| compound | symmetry | case | functional | result |
|---|---|---|---|---|
| SnW$_{3}$ | Pm$\bar{3}$n | - | optPBE-vdW | power reflection coefficient at 589 nm 57.44 %; refractive index n (λ = 589 nm) 4.386; imaginary part of the refractive index at 589 nm 3.495; refractive index n (λ = 193 nm) 1.998; imaginary part of the refractive index at 193 nm 2.430 |
| AgAu$_{3}$Cu$_{3}$In | P$\bar{6}$m2 | 1/1 superlattice | HSE06 | calculated band-gap energy 0.0 eV |